DFT results

formula  symmetry  case  functional  result
tuite (Ca₃(PO₄)₂)  -  H interstitial defect, in the growth that favours it most  r2SCAN with HSE06 band edges  E_form (E_F at midgap) 1.92 eV
Ba2GaSn3  Cm  (20-1) surface, ending in Sn over Ba and Ga  r2SCAN  work function 3.58 eV
LaNiSi (112) surface  I4₁md, no. 109  outermost layer Si, subsurface La  r2SCAN  work function 3.50 eV
Hf₂.₂₅Ti₀.₇₅Ni₂₀B₆  Fm3̄m, no. 225  random solid solution  r2SCAN  heat of mixing 0.7 meV per atom; regular-solution interaction parameter 0.038 eV per shared site; density 9.52 g/cm³; (V − V_Vegard)/V_Vegard 0.0 %